monoclinic Tl₃Sr₂USe₆ [C2/m] by r²SCAN+rVV10 => effective mass of electrons at an angle of 8° to the crystallographic c axis 4.2 m_0, b-axis electron effective mass 8.1 m_0, CB effective mass m_e* at 8° from the a* direction 9.9 m_0